First-principles data

* RbCd3Br7 (C2/m): r2SCAN+rVV10 average Bader volume per Rb atom 29.1 Å^3, average Bader volume per Cd atom 18.3 Å^3, average Bader volume per Br atom 35.2 Å^3
* LaPt3Ge2 (P6_3/mmc): r2SCAN meta-GGA average Bader volume per La atom 21.2 Å^3, average Bader volume per Pt atom 19.9 Å^3, average Bader volume per Ge atom 15.9 Å^3
* Ba3Sr2Pd (Immm): r2SCAN meta-GGA average Bader volume per Ba atom 44.7 Å^3, average Bader volume per Sr atom 71.9 Å^3, average Bader volume per Pd atom 43.7 Å^3
* HfTiSnO6 (P42nm): r2SCAN meta-GGA average Bader volume per Hf atom 9.9 Å^3, average Bader volume per Ti atom 6.9 Å^3, average Bader volume per Sn atom 9.8 Å^3, average Bader volume per O atom 13.1 Å^3
* Ti2NbIr (Fm-3m): r2SCAN meta-GGA average Bader volume per Ti atom 9.9 Å^3, average Bader volume per Nb atom 17.3 Å^3, average Bader volume per Ir atom 25.3 Å^3
* CaAg5In2 (Immm): r2SCAN meta-GGA average Bader volume per Ca atom 15.6 Å^3, average Bader volume per Ag atom 22.2 Å^3, average Bader volume per In atom 23.7 Å^3
* KBaAs (P6_3/mmc): r2SCAN+rVV10 average Bader volume per K atom 21.8 Å^3, average Bader volume per Ba atom 29.7 Å^3, average Bader volume per As atom 46.8 Å^3
* MnPd7Sb2As2 (I4/mmm): r2SCAN meta-GGA average Bader volume per Mn atom 11.0 Å^3, average Bader volume per Pd atom 18.0 Å^3, average Bader volume per Sb atom 24.5 Å^3, average Bader volume per As atom 20.6 Å^3
* CrSeS (R3m): r2SCAN+rVV10 average Bader volume per Cr atom 9.5 Å^3, average Bader volume per Se atom 25.8 Å^3, average Bader volume per S atom 23.3 Å^3
* Zr4SnC2 (Cmcm): r2SCAN meta-GGA average Bader volume per Zr atom 14.9 Å^3, average Bader volume per Sn atom 30.0 Å^3, average Bader volume per C atom 16.0 Å^3
* La8RhIn3 (P6_3mc): r2SCAN meta-GGA average Bader volume per La atom 28.0 Å^3, average Bader volume per Rh atom 32.6 Å^3, average Bader volume per In atom 41.4 Å^3
* Ca2LaFe3O8 (Pmc2_1): r2SCAN+U average Bader volume per Ca atom 11.7 Å^3, average Bader volume per La atom 17.4 Å^3, average Bader volume per Fe atom 8.2 Å^3, average Bader volume per O atom 13.4 Å^3